Simulation summary

Formula  Symmetry  Case  Method  Theoretical smallest direct gap [eV]  experiment
PbCdSeTe  P3m1, #156  keeping the CdHgSeTe lattice  DFT-r2SCAN  1.684  -
wurtzite ZnS  P63mc  +2% biaxial strain in the (0001) plane, other dimensions held  DFT-r2SCAN  2.435  unstrained ZnS (2H, P63mc): band gap 3.91 eV (2 K, gap at Gamma)